[N12] PbS2 [I4/mcm], keeping the PbSe2 lattice: lowest optical-branch frequency at the BZ center (negative for an imaginary mode) = -59.31 cm⁻¹
[HSE] B6Si [R-3m]: lowest optical-branch frequency at the BZ center (negative for an imaginary mode) = 233.8 cm⁻¹
[SevenNet-0+D3(BJ) (machine-learned potential)] In3Ga3S3Te2Se [P31m]: lowest optical-branch frequency at the BZ center (negative for an imaginary mode) = 30.12 cm⁻¹
[SevenNet-l3i5 (machine-learned potential)] Li2LaRhO4 [P2/m]: lowest optical-branch frequency at the BZ center (negative for an imaginary mode) = -205.7 cm⁻¹
[PET-OMat-S (machine-learned potential)] La3Zn2Ga [P4/mmm]: lowest optical-branch frequency at the BZ center (negative for an imaginary mode) = 59.12 cm⁻¹
[r²SCAN] YGaAl2N4 [Pmm2], [010] axis strained uniaxially by +2.4%: lowest optical-branch frequency at the BZ center (negative for an imaginary mode) = 136.7 cm⁻¹, mean clamped-ion dielectric constant = 5.434, mean long-wavelength refractive index = 2.331
[DFT-LDA] ZrCuAg2 [I4/mmm]: lowest optical-branch frequency at the BZ center (negative for an imaginary mode) = 136.7 cm⁻¹
[PET-OMAD-S+D3(BJ) (machine-learned potential)] MgLa2SnO6 [R-3], +2.4% uniaxial strain along [0001], other dimensions held: lowest optical-branch frequency at the BZ center (negative for an imaginary mode) = 41.43 cm⁻¹